First-principles data

DFT (r2SCAN) predicts that CF₂Sm₂ in P3̄m1, no. 164 has an atomic volume of 15.9 Å³/atom. DFT (r2SCAN) predicts that Sc2Ir2O7 in Fd-3m has an atomic volume of 10.9 Å³/atom. DFT (r2SCAN) gives Au₄PdPt in Amm2, no. 38 an atomic volume of 16.7 Å³/atom. DFT (r2SCAN) predicts that NiS₃Y₄ in P2/c, no. 13 has an atomic volume of 21.6 Å³/atom.